DFT results

entrance-channel complex of the gas-phase RhCl(CO)2 + GeH4 → RhH(CO)2 + GeH3Cl exchange reaction, multiplicity = 1
functional: ωB97X-D3(BJ)
scissile Rh–Cl bond distance: 2.31 angstrom
Mayer bond order of the Rh–Cl bond broken in the reaction: 0.75
scissile Ge–H bond distance: 1.67 angstrom
Mayer bond order of the Ge–H bond broken in the reaction: 0.52
separation of the rhodium and hydrogen atoms between which the reaction forms a bond: 1.70 angstrom
Mayer bond order of the Rh–H bond formed in the reaction: 0.43

protonolysis reaction Rh(NH2)2Cl(g) + NH3(g) → Rh(NH2)3(g) + HCl(g)
functional: ωB97X-D3(BJ)
Rh–Cl bond distance (reacting bond, first reactant): 2.21 angstrom
Mayer bond order of the reacting Rh-Cl bond in the first reactant: 0.88
Rh Hirshfeld charge (first reactant): 0.37 e
internuclear distance of the reacting H–N bond in the second reactant: 1.01 angstrom
MBO(H–N) for the reacting bond in the second reactant: 1.00